First-principles data

pristine Mo(110), Cl atom (bonded to 3 Mo of the surface; one of 2 alike) of reacted Cl2 (split into 2 × Cl (on Mo)), areal coverage of 0.89 per square nanometer by r2SCAN+rVV10 (remark: other products may be lower) -> minimum Cl–Mo bond distance to the substrate 2.50 Å, largest Cl(adsorbate)–Mo(surface) bond distance 2.56 Å, height relative to the topmost heavy atom of the surface before adsorption 1.9 Å